crystal & space group & case & method & remark & result \\
\hline
hydroxylated bixbyite In2O3(111), with 3.4 bridging OH per nm² & - & band of the O-H stretch of weakly hydrogen-bonded OH bonded to three In (the higher in wavenumber of 2 such; one mode per cell) at the reacting site after the step O-H* + HfCl4 → O-HfCl3* + HCl, 1.8 nm² cell & r²SCAN+rVV10 & the product may have lower forms & bond length averaged over the stretching bonds 0.971 angstrom; Cartesian harmonic force constant k coupling the two atoms along their bond 46.0 eV/Å²; dHB(H···Cl) 2.51 angstrom \\
cyclo[C(CH₂CH₃)CH₂CHCHCHCH](ads) on Mo(110) & - & - & rev-vdW-DF2 & this method missed its lab check & ΔE_form (ref. CH₄(g) and H₂(g)) 5.10 eV \\
electron ionization of gaseous InH₂(OH) with neutral loss of InH₂ to leave OH⁺ and 2 free electrons & - & - & CCSD(T)//ωB97X-D3(BJ) & not checked against measurements & thermochemical onset at 0 K 16.91 eV \\
InGaZnO₄ in a low-density amorphous state at 5.53 g/cm³ & - & O atom (bonded to 1 In, 1 Ga and 2 Zn; to 1 In and 3 Zn without the defect; 3.07 Å from the defect) at interstitial H (charge -1; as H on metal; nearest metals Zn at 1.6 Å, Zn at 1.7 Å, In at 3.2 Å, In at 3.4 Å and Zn at 3.4 Å) & HSE06 on r²SCAN geometries & such values missed their lab check; a learned potential made the glass; usually not the lowest form at this charge & ¹⁷O C_Q -3.11 MHz \\
the reaction NH2N* → NHN* + H* on Ru(10-11) & - & - & r²SCAN+rVV10//rev-vdW-DF2 & not checked against measurements & reaction energy E_rxn, non-interacting separate adsorbates -0.82 eV \\
wurtzite AlN with Mg on 16.7% of the cation sites and Ti on 16.7% of the cation sites & - & (0001) film at -3% biaxial strain, one quasi-random Al32Mg8Ti8N48 cell & r²SCAN+rVV10 & - & effective coordination of N atoms 3.9; average first-shell bond length of N 1.892 angstrom \\
monoclinic (P21/c) HfO2 with Al on 3.12% of the cation sites and V on 3.12% of the cation sites & - & stress-free, one quasi-random Hf30AlVO64 cell & HSE06 & not checked against measurements & average ion-clamped dielectric constant ε∞ 4.31 \\
non-crystalline SiO₂ with 4.1 surface OH groups per square nanometer & - & reaction [C4H12NSi]* + Mo(cht)(CO)3 → [C4H12NSi]Mo(cht)(CO)2* + CO (Mo(cht)(CO)3 = tricarbonyl(cycloheptatriene)molybdenum) at a full inhibitor layer of bis(dimethylamino)dimethylsilane (bound by SiMe2(NMe2)2 + H* → SiC4H12N* + C2H7N; 2.1 per nm²), less one molecule per cell,, 1.45 nm² supercell, gas pressure 10 Pa & transition-state theory on optB88-vdW//r²SCAN+rVV10 & not checked against measurements; a lower path may exist; from a constrained structure, not a true saddle; one patch of a glass that a learned potential made; the constraint may raise the top; the reference layer relaxed to a lower form; the slab has a lower form; with estimated vibrations & log10 of the rate constant from the adsorbed state in s⁻¹ at 250 °C -7.0 \\
B2 NiAl & Pm-3m & Al on Ni's site & r2SCAN & not checked against measurements & relaxation volume ΔV_rel 6.6 Å3; slope of the defect formation energy versus biaxial strain in the (001) plane (tensile positive) -53 meV/%; strain coefficient of the formation energy for uniaxial stress along [100], tension positive -16 meV/% \\
amorphous In-Ga-Zn oxide (In:Ga:Zn = 2:1:2) & - & O atom (bonded to 3 In and 1 Ga; 2.82 Å from the defect) at interstitial H (charge -1; as H on metal; nearest metals Zn at 1.8 Å, In at 1.8 Å, Zn at 3.0 Å, Ga at 3.0 Å and In at 3.0 Å) & HSE06 on r²SCAN geometries & such values missed their lab check; a learned potential made the glass; usually not the lowest form at this charge; includes a lasting rearrangement of the glass & ¹⁷O C_Q -2.75 MHz \\
the gas-phase dissociative electron attachment e⁻ + POF2 → POF + F⁻ & - & - & B2GP-PLYP-D3(BJ)//ωB97X-D3(BJ) & not checked against measurements & thermochemical onset at 0 K -0.17 eV \\
regular Al-O bond near the interface of amorphous Al₂O₃ on cubic bixbyite (Ia3̄) In₂O₃(001) & - & 2.0 Å into the amorphous Al2O3 from interface 2, total charge 0, reaction: Al-O + H2 → Al-H + H-O & HISS & one path at one site in one model; may include a change elsewhere in the stack; not checked against measurements & energy barrier from the initial state to the transition state 0.45 eV; reverse reaction barrier 0.69 eV; reaction energy -0.24 eV \\
β-Si₃N₄(0001) surface with 6.0 NH₂ and 6.0 NH groups per nm² & - & N atom (in H6HfN3; bonded to 2 H and Hf; accepting an H bond from N; one of 3 alike) of the adsorbed product of the step N-HfCl(NH2)2* + NH3 → N-Hf(NH2)3* + HCl (earlier: HfCl4 binds at N-H and loses Cl as HCl, then NH3 replaces the grafted group's Cl with NH2, releasing HCl (twice)), adsorption density 0.67 nm⁻² & r²SCAN+rVV10 & the product may have lower forms & d_N-H 1.01 angstrom; d_N-Hf 2.11 angstrom; d(H···A) of the H-bond accepted from N 2.03 angstrom; z − z(top heavy atom of the adsorbate-free surface) 2.1 angstrom \\
gaseous SF2 & - & name: sulfur difluoride & binary-encounter-Bethe (BEB) theory on Hartree-Fock orbitals with an ωB97M-V threshold & - & peak total electron-impact ionisation cross-section 4.86 Å² \\
bare buckled-dimer Ge(100), p(2×2) cell, following HBr adsorption to 4.7 × 10¹⁴ molecules cm⁻² & - & removal of one surface atom as GeBr2(g), simulation cell with a 1.28 nm² cross-section parallel to the surface & RPBE//r²SCAN+rVV10 & not checked against measurements; a rebuilt layer, which a real surface needn't reach; an upper bound & ΔE_removal at the most favorable site found, with any ligands drawn from the surface 0.80 eV \\
interstitial H in amorphous In-Ga-O with an In/Ga atomic ratio of 1/2 & - & - & DD-PBE0 & a learned potential made the glass; not checked against measurements; in r2SCAN it would probably ionise first at some sites; a larger cell would probably lower r2SCAN's barrier at most sites & standard deviation among sites of the lowest single-hop barrier for hydrogen hopping from a metal to a hydroxyl, charge state -1 0.50 eV \\